Computed values

At the r2SCAN+rVV10 level, rock-salt GeSe in No. 225 shows an energy of formation of -0.17 eV/atom. Experimentally, GeSe (Pnma) has a formation enthalpy of -50.3 kJ/mol (298.15 K, fluorine combustion calorimetry).
According to PBEsol, orthorhombic ordered Ba0.5Ca0.5TiO3 in No. 25 has an energy of formation of -3.22 eV/atom.
According to RPBE, tetragonal F4MgSr in No. 123 has an energy of formation of -3.49 eV/atom.
According to MS2, beta-Ga2O3 in C2/m (remark: doubtful: it includes the strain energy of another functional's geometry) has an energy of formation of -1.84 eV/atom. In experiments on it, the formation enthalpy is -1080 kJ/mol (298 K).
At the PBE level, hexagonal CoGePd in No. 189 shows an energy of formation of -0.25 eV/atom.
According to revPBE, monoclinic BiN2Sc in No. 12 has an energy of formation of -0.32 eV/atom.
According to LDA, monoclinic H4KN2Tl in No. 6 has an energy of formation of -0.34 eV/atom.
At the LDA level, tetragonal LaMgO4Sc in No. 107 shows an energy of formation of -3.20 eV/atom.
At the PET-MAD-S 1.6 (machine-learned potential) level, Cd5S3Se2 in R3m shows an energy of formation of -0.80 eV/atom.
According to PBEsol, orthorhombic ordered In0.5Al0.5Sb0.5As1.5 in No. 44 has an energy of formation of 0.01 eV/atom.
According to PBEsol, Cs2GeBrI5 in I4mm has an energy of formation of -1.08 eV/atom.
At the PBE level, monoclinic ordered HgS0.25Se0.75 in No. 6 shows an energy of formation of -0.18 eV/atom.